First-principles data

1. AgLu5Se8 (P-1): r2SCAN+rVV10 average volume per atom 26 Å³/atom
2. CuH2Rb (Fd-3m): r2SCAN meta-GGA calculated density 4.29 g/cm³, cohesive energy 2.46 eV atom⁻¹